Nb2VSn (Ama2)
functional: AM05
excess enthalpy over a mechanical mixture of Pm-3n V3Sn and Pm-3n Nb3Sn: 35.23 meV atom⁻¹